{"compound": "ZrTiSn", "space_group": "Pnma", "method": "r2SCAN", "volume [Å³/atom]": 21.1}
{"compound": "Fe₁₅Rh", "space_group": "Pm-3m", "method": "r2SCAN", "volume [Å³/atom]": 11.9}
{"compound": "Sc₄Ir₂Zn", "space_group": "R-3m", "method": "r2SCAN", "volume [Å³/atom]": 19.0}
{"compound": "BiSnS₂Cl", "space_group": "C2/m", "method": "r²SCAN+rVV10", "volume [Å³/atom]": 26.6}